Simulation summary

| Compound | System | Theory | Remark | Result |
|---|---|---|---|---|
| the gas-phase reaction ZnMe2(NH3) → ZnMe2 + NH3 | - | a collision-limit estimate on ωB97M(2)//PBE0-D3(BJ) | not checked against measurements | log10 of an upper bound on the high-pressure rate constant in s⁻¹ (200 °C) 12.3; log10 of an upper bound on the high-pressure rate constant in s⁻¹ (300 °C) 12.8; log10 of an upper bound on the high-pressure rate constant in s⁻¹ (400 °C) 13.1 |
| the gas-phase reaction Pt(hfac)2 → Pt(hfac) + hfac | hfac: hexafluoroacetylacetonato | a collision-limit estimate on ωB97M(2)//PBE0-D3(BJ) | not checked against measurements | log10 of an upper bound on the high-pressure rate constant in s⁻¹ (200 °C) -31.2; log10 of an upper bound on the high-pressure rate constant in s⁻¹ (300 °C) -21.7; log10 of an upper bound on the high-pressure rate constant in s⁻¹ (400 °C) -15.1 |
| gas-phase reaction Zr(CF3)(OMe)3 → Zr(CF3)(OMe)2 + OMe | - | a collision-limit estimate on r2SCAN-D4//PBE0-D3(BJ) | not checked against measurements; a species has a lower, rearranged form | log10 of an upper bound on the high-pressure rate constant in s⁻¹ (200 °C) -30.6; log10 of an upper bound on the high-pressure rate constant in s⁻¹ (300 °C) -21.8; log10 of an upper bound on the high-pressure rate constant in s⁻¹ (400 °C) -15.7 |
| gas-phase reaction Rh(hfac)(CO)2 → Rh(CO)2 + hfac | hfac: hexafluoroacetylacetonato | a collision-limit estimate on r2SCAN-D4//PBE0-D3(BJ) | not checked against measurements | log10 of an upper bound on the high-pressure rate constant in s⁻¹ (200 °C) -26.2; log10 of an upper bound on the high-pressure rate constant in s⁻¹ (300 °C) -17.8; log10 of an upper bound on the high-pressure rate constant in s⁻¹ (400 °C) -11.9 |
| gas-phase reaction Al(nPr)Cl2 → AlCl2 + nPr | - | a collision-limit estimate on ωB97M(2)//PBE0-D3(BJ) | not checked against measurements | log10 of an upper bound on the high-pressure rate constant in s⁻¹ (200 °C) -17.7; log10 of an upper bound on the high-pressure rate constant in s⁻¹ (300 °C) -11.2; log10 of an upper bound on the high-pressure rate constant in s⁻¹ (400 °C) -6.7 |
| gas-phase reaction [In(OiPr)]2 → 2 In(OiPr) | - | a collision-limit estimate on CCSD(T)//PBE0-D3(BJ) | not checked against measurements | log10 of an upper bound on the high-pressure rate constant in s⁻¹ (200 °C) 2.4; log10 of an upper bound on the high-pressure rate constant in s⁻¹ (300 °C) 5.5; log10 of an upper bound on the high-pressure rate constant in s⁻¹ (400 °C) 7.6 |
| the gas-phase reaction GeCl3(OEt) → GeCl3 + OEt | - | a collision-limit estimate on ωB97M-V//PBE0-D3(BJ) | not checked against measurements | log10 of an upper bound on the high-pressure rate constant in s⁻¹ (200 °C) -18.6; log10 of an upper bound on the high-pressure rate constant in s⁻¹ (300 °C) -11.8; log10 of an upper bound on the high-pressure rate constant in s⁻¹ (400 °C) -7.1 |
| gas-phase reaction B(NiPr2)3 → B(NiPr2)2 + NiPr2 | - | a collision-limit estimate on ωB97M-V//PBE0-D3(BJ) | not checked against measurements | log10 of an upper bound on the high-pressure rate constant in s⁻¹ (200 °C) -21.8; log10 of an upper bound on the high-pressure rate constant in s⁻¹ (300 °C) -14.0; log10 of an upper bound on the high-pressure rate constant in s⁻¹ (400 °C) -8.6 |
| gas-phase reaction [Cd(OH)2]2 → 2 Cd(OH)2 | - | a collision-limit estimate on ωB97M(2)//PBE0-D3(BJ) | not checked against measurements; a structure keeps a stray imaginary mode | log10 of an upper bound on the high-pressure rate constant in s⁻¹ (200 °C) 1.7; log10 of an upper bound on the high-pressure rate constant in s⁻¹ (300 °C) 4.5; log10 of an upper bound on the high-pressure rate constant in s⁻¹ (400 °C) 6.4 |
| the gas-phase reaction Zr(GeH3)Cl3 → ZrCl3 + GeH3 | - | a collision-limit estimate on r2SCAN-D4//PBE0-D3(BJ) | not checked against measurements | log10 of an upper bound on the high-pressure rate constant in s⁻¹ (200 °C) -6.3; log10 of an upper bound on the high-pressure rate constant in s⁻¹ (300 °C) -2.1; log10 of an upper bound on the high-pressure rate constant in s⁻¹ (400 °C) 0.9 |
| gas-phase reaction SeCl2 → SeCl + Cl | - | a collision-limit estimate on r2SCAN-D4//PBE0-D3(BJ) | not checked against measurements | log10 of an upper bound on the high-pressure rate constant in s⁻¹ (200 °C) -11.4; log10 of an upper bound on the high-pressure rate constant in s⁻¹ (300 °C) -6.6; log10 of an upper bound on the high-pressure rate constant in s⁻¹ (400 °C) -3.3 |
| gas-phase reaction Li(NEt2) → Li + NEt2 | - | a collision-limit estimate on PBE0-D3(BJ) | not checked against measurements | log10 of an upper bound on the high-pressure rate constant in s⁻¹ (200 °C) -8.8; log10 of an upper bound on the high-pressure rate constant in s⁻¹ (300 °C) -4.4; log10 of an upper bound on the high-pressure rate constant in s⁻¹ (400 °C) -1.3 |
| the gas-phase reaction SnH2Cl2 → SnH2Cl + Cl | - | a collision-limit estimate on ωB97M-V//PBE0-D3(BJ) | not checked against measurements | log10 of an upper bound on the high-pressure rate constant in s⁻¹ (200 °C) -25.0; log10 of an upper bound on the high-pressure rate constant in s⁻¹ (300 °C) -17.7; log10 of an upper bound on the high-pressure rate constant in s⁻¹ (400 °C) -12.6 |
| gas-phase reaction [RhCl(cod)]2 → 2 RhCl(cod) | cod: 1,5-cyclooctadiene | a collision-limit estimate on ωB97M-V//PBE0-D3(BJ) | not checked against measurements | log10 of an upper bound on the high-pressure rate constant in s⁻¹ (200 °C) -5.3; log10 of an upper bound on the high-pressure rate constant in s⁻¹ (300 °C) -0.8; log10 of an upper bound on the high-pressure rate constant in s⁻¹ (400 °C) 2.4 |
| the gas-phase reaction Zr(NH2)(OMe)3 → Zr(OMe)3 + NH2 | - | a collision-limit estimate on ωB97M-V//PBE0-D3(BJ) | not checked against measurements | log10 of an upper bound on the high-pressure rate constant in s⁻¹ (200 °C) -26.6; log10 of an upper bound on the high-pressure rate constant in s⁻¹ (300 °C) -18.7; log10 of an upper bound on the high-pressure rate constant in s⁻¹ (400 °C) -13.2 |
| gas-phase reaction In(dmae) → In + dmae | dmae: 2-dimethylaminoethoxo | a collision-limit estimate on r2SCAN-D4//PBE0-D3(BJ) | not checked against measurements; spin-orbit coupling is treated only roughly | log10 of an upper bound on the high-pressure rate constant in s⁻¹ (200 °C) -20.8; log10 of an upper bound on the high-pressure rate constant in s⁻¹ (300 °C) -14.2; log10 of an upper bound on the high-pressure rate constant in s⁻¹ (400 °C) -9.6 |
| the gas-phase reaction LaCp2(NEt2) → LaCp2 + NEt2 | - | a collision-limit estimate on CCSD(T)//PBE0-D3(BJ) | not checked against measurements; a large T1 diagnostic | log10 of an upper bound on the high-pressure rate constant in s⁻¹ (200 °C) -19.7; log10 of an upper bound on the high-pressure rate constant in s⁻¹ (300 °C) -12.9; log10 of an upper bound on the high-pressure rate constant in s⁻¹ (400 °C) -8.1 |
| gas-phase reaction ZrCp2(OtBu)2 → ZrCp2(OtBu) + OtBu | - | a collision-limit estimate on ωB97M(2)//PBE0-D3(BJ) | not checked against measurements | log10 of an upper bound on the high-pressure rate constant in s⁻¹ (200 °C) -24.0; log10 of an upper bound on the high-pressure rate constant in s⁻¹ (300 °C) -16.2; log10 of an upper bound on the high-pressure rate constant in s⁻¹ (400 °C) -10.7 |
| gas-phase reaction AlMe2(SH) → AlMe2 + SH | - | a collision-limit estimate on ωB97M(2)//PBE0-D3(BJ) | not checked against measurements | log10 of an upper bound on the high-pressure rate constant in s⁻¹ (200 °C) -28.3; log10 of an upper bound on the high-pressure rate constant in s⁻¹ (300 °C) -20.3; log10 of an upper bound on the high-pressure rate constant in s⁻¹ (400 °C) -14.7 |
| gas-phase reaction Mg(acac)2(NCMe) → Mg(acac)2 + MeCN | NCMe: acetonitrile, acac: acetylacetonato | a collision-limit estimate on ωB97M(2)//PBE0-D3(BJ) | not checked against measurements | log10 of an upper bound on the high-pressure rate constant in s⁻¹ (200 °C) 12.9 |
| gas-phase reaction GeBr2 → GeBr + Br | - | a collision-limit estimate on ωB97M(2)//PBE0-D3(BJ) | not checked against measurements | log10 of an upper bound on the high-pressure rate constant in s⁻¹ (200 °C) -21.0; log10 of an upper bound on the high-pressure rate constant in s⁻¹ (300 °C) -14.6; log10 of an upper bound on the high-pressure rate constant in s⁻¹ (400 °C) -10.1 |
| gas-phase reaction [Hf(SH)4]2 → 2 Hf(SH)4 | - | a collision-limit estimate on PBE0-D3(BJ) | not checked against measurements | log10 of an upper bound on the high-pressure rate constant in s⁻¹ (200 °C) 4.9; log10 of an upper bound on the high-pressure rate constant in s⁻¹ (300 °C) 7.7; log10 of an upper bound on the high-pressure rate constant in s⁻¹ (400 °C) 9.6 |
| gas-phase reaction CoI2 → CoI + I | - | a collision-limit estimate on PBE0-D3(BJ) | not checked against measurements; spin-orbit coupling is treated only roughly | log10 of an upper bound on the high-pressure rate constant in s⁻¹ (200 °C) -15.4; log10 of an upper bound on the high-pressure rate constant in s⁻¹ (300 °C) -9.8; log10 of an upper bound on the high-pressure rate constant in s⁻¹ (400 °C) -6.0 |
| gas-phase reaction Hf(OMe)4(NHMe2) → Hf(OMe)4 + HNMe2 | - | a collision-limit estimate on r2SCAN-D4//PBE0-D3(BJ) | not checked against measurements | log10 of an upper bound on the high-pressure rate constant in s⁻¹ (200 °C) 9.8; log10 of an upper bound on the high-pressure rate constant in s⁻¹ (300 °C) 11.2; log10 of an upper bound on the high-pressure rate constant in s⁻¹ (400 °C) 12.1 |
| gas-phase reaction TiEtCl3 → TiEtCl2 + Cl | - | a collision-limit estimate on ωB97M(2)//PBE0-D3(BJ) | not checked against measurements | log10 of an upper bound on the high-pressure rate constant in s⁻¹ (200 °C) -28.8; log10 of an upper bound on the high-pressure rate constant in s⁻¹ (300 °C) -20.8; log10 of an upper bound on the high-pressure rate constant in s⁻¹ (400 °C) -15.2 |
| the gas-phase reaction AsBr3 → AsBr2 + Br | - | a collision-limit estimate on ωB97M-V//PBE0-D3(BJ) | not checked against measurements | log10 of an upper bound on the high-pressure rate constant in s⁻¹ (200 °C) -8.8; log10 of an upper bound on the high-pressure rate constant in s⁻¹ (300 °C) -4.3; log10 of an upper bound on the high-pressure rate constant in s⁻¹ (400 °C) -1.2 |
| gas-phase reaction [AlMe2I]2 → 2 AlMe2I | - | a collision-limit estimate on r2SCAN-D4//PBE0-D3(BJ) | not checked against measurements | log10 of an upper bound on the high-pressure rate constant in s⁻¹ (200 °C) 7.0; log10 of an upper bound on the high-pressure rate constant in s⁻¹ (300 °C) 9.1; log10 of an upper bound on the high-pressure rate constant in s⁻¹ (400 °C) 10.6 |
| gas-phase reaction NbF5(NHMe2) → NbF5 + HNMe2 | - | a collision-limit estimate on ωB97M(2)//PBE0-D3(BJ) | not checked against measurements | log10 of an upper bound on the high-pressure rate constant in s⁻¹ (200 °C) 3.2; log10 of an upper bound on the high-pressure rate constant in s⁻¹ (300 °C) 5.8; log10 of an upper bound on the high-pressure rate constant in s⁻¹ (400 °C) 7.6 |
| gas-phase reaction SiCl(OH)3 → SiCl(OH)2 + OH | - | a collision-limit estimate on ωB97M(2)//PBE0-D3(BJ) | not checked against measurements | log10 of an upper bound on the high-pressure rate constant in s⁻¹ (200 °C) -43.8; log10 of an upper bound on the high-pressure rate constant in s⁻¹ (300 °C) -32.9; log10 of an upper bound on the high-pressure rate constant in s⁻¹ (400 °C) -25.3 |
| the gas-phase reaction B(tBu)3 → B(tBu)2 + tBu | - | a collision-limit estimate on PBE0-D3(BJ) | not checked against measurements | log10 of an upper bound on the high-pressure rate constant in s⁻¹ (200 °C) -9.3; log10 of an upper bound on the high-pressure rate constant in s⁻¹ (300 °C) -3.8; log10 of an upper bound on the high-pressure rate constant in s⁻¹ (400 °C) 0.0 |
| gas-phase reaction GaF → Ga + F | - | a collision-limit estimate on PBE0-D3(BJ) | not checked against measurements | log10 of an upper bound on the high-pressure rate constant in s⁻¹ (200 °C) -47.2; log10 of an upper bound on the high-pressure rate constant in s⁻¹ (300 °C) -36.3; log10 of an upper bound on the high-pressure rate constant in s⁻¹ (400 °C) -28.6 |
| gas-phase reaction HfEt2 → HfEt + Et | - | a collision-limit estimate on ωB97M-V//PBE0-D3(BJ) | not checked against measurements | log10 of an upper bound on the high-pressure rate constant in s⁻¹ (200 °C) -11.1; log10 of an upper bound on the high-pressure rate constant in s⁻¹ (300 °C) -5.8; log10 of an upper bound on the high-pressure rate constant in s⁻¹ (400 °C) -2.1 |